Formula; Symmetry; Case; Method; Work function [eV]
Pt₅Ga₃(011) surface; Pmma; -; DFT (r2SCAN); 4.88
Ir2FeGa; Fm-3m; (110) surface; DFT (r2SCAN); 5.02
VPtB₃(010) surface; Cmcm; -; DFT-PBEsol; 5.38
HfTi₂N₃(010) surface; Cmmm; -; DFT (r2SCAN); 2.35
SnTe₃(110) surface; P4/nmm; -; DFT (r2SCAN); 4.55
NaY2S3; P63/mmc; (10-10) surface; DFT (r2SCAN); 2.85
Cr₄ZrN₅(201) surface; C2/m; -; DFT (r2SCAN); 3.61
MgZr₃N(111) surface; Pm3̄m; -; DFT (r2SCAN); 4.23